Computed values

- subsurface N_i in ScSi(010) (Sc termination), axes c < a < b, the most weakly bound atom of an adsorbed layer of 10.3 N atoms/nm² (6 per cell), with the others left on the surface, most stable site up to 2.15 Å deep: rev-vdW-DF2 vibrational wavenumber of N in the frozen host (lowest of its three modes) 335 cm⁻¹, median of the three nitrogen vibration frequencies in the rigid-lattice approximation 465 cm⁻¹, N vibrational frequency (highest of three modes, frozen lattice) 723 cm⁻¹
- the transition state for diffusion of N into the Mo(100) surface, the most weakly bound atom of an adsorbed layer of 10.1 N atoms/nm² (8 per cell), with the others left on the surface, between its most stable site up to 2.15 Å deep and that 2.15 to 4.3 Å deep: rev-vdW-DF2 N vib. freq. (fixed host, lower of 2 modes ⊥ to path) 603 cm⁻¹, upper transverse-mode frequency of nitrogen in the rigid-lattice approximation 665 cm⁻¹
- atomic N on the ferromagnetically ordered Ni(111) surface, 2.1 N atoms/nm², most stable site: rev-vdW-DF2 vibrational wavenumber of N in the frozen host (lowest of its three modes) 508 cm⁻¹, median of the three nitrogen vibration frequencies in the rigid-lattice approximation 510 cm⁻¹, N vibrational frequency (highest of three modes, frozen lattice) 562 cm⁻¹
- the transition state for diffusion of N into the Si-terminated hexagonal MoSi2(10-11) surface, the most weakly bound atom of an adsorbed layer of 9.8 N atoms/nm² (7 per cell), with the others left on the surface, between its most stable site up to 2.15 Å deep and that 2.15 to 4.3 Å deep: rev-vdW-DF2 (remark: the layer reconstructs the surface, and other reconstructions may be lower) N vib. freq. (fixed host, lower of 2 modes ⊥ to path) 444 cm⁻¹, upper transverse-mode frequency of nitrogen in the rigid-lattice approximation 742 cm⁻¹
- transition state of nitrogen in-diffusion at the silicon-terminated ZrSi2(021) surface, axes c < a < b, the most weakly bound atom of an adsorbed layer of 9.8 N atoms/nm² (6 per cell), with the others left on the surface, between its most stable site on the surface and that up to 2.58 Å deep: rev-vdW-DF2 (remark: the layer reconstructs the surface, and other reconstructions may be lower) N vib. freq. (fixed host, lower of 2 modes ⊥ to path) 401 cm⁻¹, upper transverse-mode frequency of nitrogen in the rigid-lattice approximation 756 cm⁻¹
- N_ad on IrSi(011) (Si termination), axes b < a < c, the most weakly bound atom of an adsorbed layer of 5.1 N atoms/nm² (4 per cell), with the others left on the surface, most stable site: rev-vdW-DF2 (remark: the layer reconstructs the surface, and other reconstructions may be lower; metastable, as a structure with two adatoms bonded lies lower) vibrational wavenumber of N in the frozen host (lowest of its three modes) 424 cm⁻¹, median of the three nitrogen vibration frequencies in the rigid-lattice approximation 462 cm⁻¹, N vibrational frequency (highest of three modes, frozen lattice) 619 cm⁻¹
- N/Rh(100) penetration TS, the most weakly bound atom of an adsorbed layer of 5.2 N atoms/nm² (3 per cell), with the others left on the surface, between its most stable site up to 2.15 Å deep and that 2.15 to 4.3 Å deep: rev-vdW-DF2 N vib. freq. (fixed host, lower of 2 modes ⊥ to path) 578 cm⁻¹, upper transverse-mode frequency of nitrogen in the rigid-lattice approximation 755 cm⁻¹
- single N atom inserted into amorphous Al60Ti40, in one cell, at the most stable site, with nearby atoms Ti 1.98, Ti 2.00, Al 2.10, Ti 2.10, Ti 2.15, Ti 2.18 Å away: DFT (r2SCAN) (remark: a learned potential made the glass) vibrational frequency ν_min of N (lowest of 3 modes, fixed host) 373 cm⁻¹, N local vibrational mode (LVM) frequency (middle of three, fixed host) 432 cm⁻¹, N vibrational frequency (frozen host, highest of three modes) 614 cm⁻¹